First-principles data

compound  space group  theory  result
monoclinic Br8 Cd2 Tc1  #12  r²SCAN+rVV10  closest Tc–Br contact distance 2.52 Å; closest Cd–Br contact distance 2.66 Å
cubic Fe1 Sb1 Ti1  #216  r2SCAN meta-GGA  R at λ = 450 nm 46 %; R at λ = 550 nm 41 %; R at λ = 633 nm 40 %; R at λ = 650 nm 40 %
Ba2CeNiO5  Cmc21  r²SCAN+U  energy above the hull (EAH) 99 meV atom⁻¹; mass per unit volume 6.11 g/cm^3
ErMoC2  Pnma  r2SCAN meta-GGA  real part of the dielectric function at 633 nm 4.1; Im(ε) at 633 nm 20
cubic Ag1 Br6 Fr2 Sb1  #225  r²SCAN+rVV10  atomic volume 34.8 Å^3/atom
hexagonal Bi1 C2 Ge1 Sc4  #187  r2SCAN meta-GGA  Sc 3d projected DOS at the Fermi level (states/eV per Sc atom) 0.46; Ge 4s projected DOS at the Fermi level (states/eV per Ge atom) 0.015; Ge 4p projected DOS at the Fermi level (states/eV per Ge atom) 0.34; C 2p projected DOS at the Fermi level (states/eV per C atom) 0.015; Bi 6s projected DOS at the Fermi level (states/eV per Bi atom) 0.015; Bi 6p projected DOS at the Fermi level (states/eV per Bi atom) 0.31
orthorhombic F6 Fe1 Ge1 Rb2  #71  HSE06 hybrid DFT  calculated band-gap energy 4.02 eV
monoclinic Ag2 Au8 Zn1  #12  r2SCAN meta-GGA  average imaginary part of the interband relative permittivity (800–2500 nm) 28